Simulation summary

Rb6ClBr5 (C2/m, #12)
functional: DFT (r2SCAN)
theoretical smallest direct gap: 4.938 eV

Cd2PCl (R-3m)
functional: PW91
theoretical band gap: 0.00 eV